First-principles data

According to r2SCAN, substitutional Re on the Sn site in fluorite-type PtSn$_{2}$ (1 of 16 replaced) has an electronic density of states near the Fermi level (within about 0.4 eV) of 0.381 states/eV per atom, a spin polarization P close to the Fermi level of 6.15 %, a total spin moment ms of the cell of 2.038 μ_B and a largest single-site spin moment (m_max) of 1.638 μ_B.
At the PBEsol level, Al4EuRhSi2 (space group P4/mmm, No. 123) shows an electronic density of states near the Fermi level (within about 0.4 eV) of 0.595 states/eV per atom, a spin polarization P close to the Fermi level of 60.44 % and a largest single-site spin moment (m_max) of 6.496 μ_B.
At the PET-OMat-S (machine-learned potential) level, the As3CuGe2 (100) surface (space group Imm2, No. 44) (4.0 Å thin film) shows an E_surf of 0.48 J/m².
According to r2SCAN+SOC, Sn_i^× in Ni2PtSn4 (space group R-3m, No. 166) (periodic cell with 28 atoms) has an electronic density of states near the Fermi level (within about 0.4 eV) of 0.343 states/eV per atom.
According to PBEsol, the MoV5 (100) surface (space group Cmmm, No. 65) (8.5 Å thin film) has an electronic density of states near the Fermi level (within about 0.2 eV) of 1.391 states/eV per atom.
According to HSE06, AlBa2Zn (space group R3m, No. 160) has a computed Eg of 0.00 eV.
At the HISS level, a neutral Ta-on-Ti antisite in TiTaSb (space group I4/mmm) (30-atom cell) shows an electronic density of states near the Fermi level (within about 0.4 eV) of 0.413 states/eV per atom.
According to r2SCAN, V_Se^× (site 1 of 2) in In4SbSe3 (space group I4/mmm, No. 139) (periodic cell with 32 atoms) has an electronic density of states near the Fermi level (within about 0.4 eV) of 0.288 states/eV per atom.
At the DD-RSH-CAM level, V_Fe^× in AsFeO4 (space group C2, No. 5) (periodic cell with 24 atoms) (remark: doubtful) shows a computed largest energy gap near the Fermi level of 3.744 eV.
According to HSE12s, the (110) surface of YZrCo2 (space group P4/mmm) (6.8 Å film) (remark: doubtful) has a net spin moment of 0.43 μ_B/atom.
At the PET-OMat-S (machine-learned potential) level, Pt_Ga^× (site 2 of 3) in Ga4PtRh3Sr2 (space group P-4m2, No. 115) (30 atoms per supercell, pure elements as reference) shows a defect formation enthalpy ΔHf of 0.69 eV.
At the r2SCAN level, the (110) surface of Ga3PAs2 (space group C2221) (15.9 Å film) shows an electron affinity (EA) of 4.00 eV.